DFT results

crystal; system; theory; remark; isotropic ⁶⁹Ga hyperfine coupling [MHz]; principal ⁶⁹Ga hyperfine value (smallest in size) [MHz]; principal ⁶⁹Ga hyperfine value (middle in size) [MHz]; principal ⁶⁹Ga hyperfine value (largest in size) [MHz]
amorphous InGaZnO4 of low density (4.75 g/cm³); "Ga atom (neighbours O at 1.82, 1.84 and 1.84 Å; H at 1.62 Å; nearest metal Zn at 2.71 Å; 1.62 Å from the defect) at an O vacancy holding one H (charge 0; as H on metal; the missing O was bonded to 1 In, 1 Ga and 1 Zn; nearest metals In at 1.8 Å, Zn at 2.0 Å, Ga at 2.3 Å, In at 3.7 Å and Zn at 4.1 Å)"; HSE06 on r2SCAN geometries; "not checked against measurements; a learned potential made the glass; this method's Ga and In couplings were 30 to 70% too small in two measured radicals; the isotropic part lacks core polarization; this form is never the stable one in HSE06"; 597; 562; 563; 665
Ga2O3 with an amorphous structure; "Ga atom (neighbours O at 1.82, 1.85, 1.88 and 1.88 Å; nearest metal Ga at 2.90 Å; 3.18 Å from the defect) at an O vacancy holding one H (charge 0; as H on metal; the missing O was bonded to 3 Ga; nearest metals Ga at 1.8 Å, Ga at 1.8 Å, Ga at 2.5 Å, Ga at 3.1 Å and Ga at 3.4 Å)"; r2SCAN meta-GGA; "not checked against measurements; a learned potential made the glass; this method's Ga and In couplings were 30 to 70% too small in two measured radicals; the isotropic part lacks core polarization; this form is never the stable one in HSE06"; 94.0; 90.0; 90.0; 102
a-Ga-Zn-O (cation ratio Ga:Zn = 5:1); "Ga atom (neighbours O at 1.81, 1.82, 1.83 and 1.92 Å; nearest metal Ga at 2.87 Å; 3.07 Å from the defect) at an O vacancy (charge +1; the missing O was bonded to 2 Ga and 1 Zn; nearest metals Ga at 1.9 Å, Ga at 1.9 Å, Zn at 2.6 Å, Ga at 3.1 Å and Ga at 3.3 Å)"; r2SCAN meta-GGA; "not checked against measurements; a learned potential made the glass; this method's Ga and In couplings were 30 to 70% too small in two measured radicals; the isotropic part lacks core polarization; this form is never the stable one in HSE06"; -33.5; -32.7; -33.2; -34.5